First-principles data

Fe2P2S3Se3 (Cm); PET-OMat-S (machine-learned potential) (remark: doubtful: it includes the strain energy of another functional's geometry); enthalpy of formation: -0.16 eV atom⁻¹